Calculated properties

## 4H-SiC (space group P63mc), B on Si's site next to interstitial H, 4H polytype, charge -1, spin 1/2, on the hexagonal site of Si, about C3v symmetry, nucleus: Si with 4 C at 1.88 to 1.89 Å, 4.77 Å from the atom with the most spin, mean of 3 alike
HSE06 results
net spin on the atom (in its Voronoi cell): 0.002 electrons
net s spin on the atom (in its PAW sphere): 0.001 electrons
net d spin on the atom (in its PAW sphere): 0.001 electrons

## Si, interstitial Ta atom (Ta_i), charge +1, spin 1, about C3v symmetry, nucleus: Si with 4 Si at 2.33 to 2.44 Å and 1 Ta at 2.49 Å, 2.49 Å from the atom with the most spin, mean of 3 alike
HSE06 results
remark: the ground state is unsure; sensitive to the k-mesh
net spin on the atom (in its Voronoi cell): 0.052 electrons
net s spin on the atom (in its PAW sphere): -0.003 electrons
net p spin on the atom (in its PAW sphere): -0.007 electrons
net d spin on the atom (in its PAW sphere): 0.015 electrons

## monoclinic HfO2, W substitutional on Hf (W_Hf), charge -2, spin 1, about C1 symmetry, nucleus: Hf with 7 O at 2.04 to 2.25 Å, 3.45 Å from the atom with the most spin
DD-PBE0 on HSE06 geometries results
remark: this charge is never the stable one
net spin on the atom (in its Voronoi cell): 0.009 electrons

## alpha-quartz SiO2 (space group P3221), C on Si's site next to Sn on Si's site, charge +1, spin 1/2, about C1 symmetry, nucleus: Si with 4 O at 1.61 to 1.62 Å, 3.44 Å from the atom with the most spin
DD-PBE0 on HSE06 geometries results
net spin on the atom (in its Voronoi cell): 0.000 electrons

## beta-Si3N4, S substitutional on N (S_N), charge -2, spin 1/2, on the N site with 3 Si at a mean 1.74 Å, about C1 symmetry, nucleus: Si with 3 N at 1.80 to 1.87 Å, 1 S at 2.22 Å and 1 Si at 2.44 Å, 2.87 Å from the atom with the most spin
r2SCAN on HSE06 geometries results
remark: this charge is never the stable one
net spin on the atom (in its Voronoi cell): 0.122 electrons